a-Si3N4 slab terminated by NH2 (4.3 nm⁻²) and NH (4.3 nm⁻²), bis(ethylcyclopentadienyl)ruthenium adsorbed on a full inhibitor layer of benzoic acid (bound by PhCOOH + NH2* → C7H5O2* + NH3; 4.3 per nm²), less one molecule per cell,, surface cell area 1.16 nm², p = 10 Pa
functional: transition-state theory on HSE06-D3(BJ)//r²SCAN+rVV10
remark: not checked against measurements; one patch of a glass that a learned potential made; the slab has a lower form; with estimated vibrations
log10 of the equilibrium fractional coverage by the intact molecule, ignoring reactions (250 °C): -7.1

a-HfO2 slab with 6.7 surface OH per nm², MoO2Cl2 adsorbed on a full inhibitor layer of acetic acid (bound by AcOH + OH* → C2H3O2* + H2O; 6.7 per nm²), surface cell area 1.19 nm², p = 10 Pa
functional: transition-state theory on rev-vdW-DF2//r²SCAN+rVV10
remark: not checked against measurements; one patch of a glass that a learned potential made; with estimated vibrations
log10 of the equilibrium fractional coverage by the intact molecule, ignoring reactions (400 °C): -7.3

a-SiO2 slab with 4.1 surface OH per nm², tris(dimethylamino)silane adsorbed on a full inhibitor layer of (dimethylamino)trimethylsilane (bound by SiMe3(NMe2) + H* → SiC3H9* + C2H7N; 2.8 per nm²), surface cell area 1.45 nm², p = 10 Pa
functional: transition-state theory on optB88-vdW//r²SCAN+rVV10
remark: not checked against measurements; one patch of a glass that a learned potential made; the slab has a lower form; with estimated vibrations
log10 of the equilibrium fractional coverage by the intact molecule, ignoring reactions (250 °C): -6.9

clean (0001) surface of ruthenium, MoCl5 adsorbed on a full inhibitor layer of butanal (bound by butanal → C4H7O* + ½ H2; 3.8 per nm²), less one molecule per cell,, surface cell area 1.57 nm², p = 10 Pa
functional: transition-state theory on r²SCAN+rVV10
remark: not checked against measurements; the inhibitors move aside, over an unknown barrier; with estimated vibrations
log10 of the equilibrium fractional coverage by the intact molecule, ignoring reactions (400 °C): 0.0